According to PBEsol, SrZn2GaGe [Fmm2, no. 42] has a cell volume per atom of 20 A^3/atom.

According to HSE06, Zn2CuAg [Imma, no. 74] has a cell volume per atom of 15 A^3/atom.

At the SCAN+rVV10 level, Mg6ZnHgSe6Te2 [Cm] shows a cell volume per atom of 27 A^3/atom.

According to PBEsol, RhIn4 [P4/mmm, no. 123] has a cell volume per atom of 24 A^3/atom.